When the •Ga≡N3 defect near the SiO$_{2}$/GaN(1$\bar{1}$00) interface (0.7 Å from interface 2 on the GaN side) is calculated with r²SCAN (remark: one site in one model; the same calculation in HSE06 failed its lab check on Si and SiC), the ε(+1/0) − E$_{VBM}$, GaN is 2.24 eV. When an O vacancy near the interface of Al2O3 on GaN(0001) (1.1 Å into the amorphous Al2O3 from interface 2, the N face, (000-1), of GaN against Al2O3, at a site bonded to 3 Al) is calculated with r²SCAN (remark: one site in one model; the glass itself may hold the carrier; a nearby site is lower; a lower state of another sort isn't counted; a lower structure may be missing; the same calculation in HSE06 missed its lab check), the ε(+2/+1) − E$_{VBM}$, GaN is 0.66 eV. When an N vacancy near the Si$_{3}$N$_{4}$/GaN interface, polar faces of GaN (4.0 Å deep in a-Si$_{3}$N$_{4}$ on N-face GaN (000$\bar{1}$), interface 2, 3 Si neighbours) is calculated with TASK (remark: one site in one model; a metastable level in HSE06; the defect moves or rebonds away from this site; the same calculation in HSE06 missed its lab check), the ε(0/-1) − E$_{VBM}$, GaN is 2.01 eV.